MACE-MPA-0 (machine-learned potential) predicts that MgTe3Zn2 in P-3m1, #164 has an atomic volume of 24.8 Å^3/atom.